First-principles data

Task: estimate the r²SCAN+rVV10+SOC result for an atomically thin sheet of Sn2Te3 [#166] (layer count 2) (remark: doubtful).
Answer: cleavage energy 0.34 J/m^2

Task: estimate the Hartree-Fock result for Hg7MnS8 [#115] (far configuration).
Answer: net spin magnetisation per cell 10 μB and largest single-site spin moment (m_max) 4.706 μB

Q: What does GGA-PBEsol give for Fe substituting for Zn in Zn3N2 [Ia-3] (1 in 24)?
A: The net spin magnetisation per cell is 4.074 μB and the largest single-site spin moment (m_max) is 3.015 μB.

Q: What does LDA+U give for PtTbP [#187]?
A: The net magnetization is 2.04 μ_B/atom.

Task: estimate the r2SCAN meta-GGA result for a neutral Fe-on-V antisite in V3FeGaSe8 [R3m] (26-atom cell) (remark: doubtful: the cells may differ in a second way, such as a distortion that only some of them made, so their differences needn't come from the stated change).
Answer: density of states within about 0.4 eV of the Fermi energy 0.403 states/eV per atom, spin polarization around the Fermi energy 48.17 %, net spin magnetisation per cell 17 μB and largest single-site spin moment (m_max) 3.200 μB

Q: What does GGA-PBEsol give for OsCsF6 [#166]?
A: The average volume per atom is 18.6 Å³ per atom.

Q: What does mBEEF give for a Hf substitutional on La (Hf_{La}) in Al2ZnLaSi [#107] (1 out of 9) (remark: doubtful: it includes the strain energy of another functional's geometry)?
A: The substitutional energy is 2.74 eV.

Q: What does r²SCANh give for a vanadium substitutional on Si in Si2CN4 [#7] (1 out of 8)?
A: The calculated largest spacing between adjacent energy levels near the Fermi level is 1.866 eV, the calculated energy gap between occupied and unoccupied states is 1.866 eV, the net spin magnetisation per cell is 1 μB and the largest single-site spin moment (m_max) is 0.971 μB.

Q: What does DFT-LDA give for Mo4Nb [#87]?
A: The calculated VBM–CBM gap is 0.00 eV.

Q: What does HISS give for a neutral Zr vacancy defect (Vac_{Zr}) in a sheet of ZrS2Br2 (30-atom simulation cell)?
A: The E_vac − E_CBM is 6.59 eV.

Q: What does GGA-PBEsol give for Si substituting for Al (next to 1 Al) in Ca5Al4 [C2/m] (1 in 16)?
A: The substitutional energy is -0.85 eV.

Q: What does r2SCAN meta-GGA give for the (101) Ti4GeSi surface [#124] (3.9 Å thick layer)?
A: The surface energy per unit area is 2.07 J/m^2.

Q: What does DD-r²SCANH give for Zn2Ag2TeO6 [#12]?
A: The calculated largest spacing between adjacent energy levels near the Fermi level is 3.049 eV and the calculated energy gap between occupied and unoccupied states is 3.049 eV.

Q: What does MS1 give for a Sb substitutional on Se (Sb_{Se}) in PdSe2O5 [#15] (1 out of 8)?
A: The net spin magnetisation per cell is 1 μB and the largest single-site spin moment (m_max) is 0.307 μB.

Task: estimate the HSE06 hybrid DFT result for the (311) surface of NiSi2 [Fm-3m] (4.9 Å film).
Answer: calculated VBM–CBM gap 0.00 eV

Q: What does r2SCAN meta-GGA give for Sc substituting for Nb in A15 Nb3Al [Pm-3n] (1 in 24)?
A: The density of states within about 0.4 eV of the Fermi energy is 1.093 states/eV per atom.